{"formula": "HfZr12Al3", "sg": "P4/mmm", "xc": "r²SCAN", "total magnetic moment per atom [μB/atom]": 0.0}
{"formula": "Tl2Cu2SnTe4", "sg": "Fmm2", "xc": "r²SCAN", "total magnetic moment per atom [μB/atom]": 0.0}
{"formula": "Ca6SnO8", "sg": "Fm-3m", "xc": "r2SCAN with independent particles and HSE06's gap, at 589 nm", "refractive-index anisotropy Δn at 589 nm (when below the direct energy gap)": 0.000, "refractive index n at 589 nm (below the direct band gap)": 1.82}
{"formula": "Ca5Ge3O11", "sg": "P-1", "xc": "r2SCANh", "heat of formation [eV/atom]": -2.7}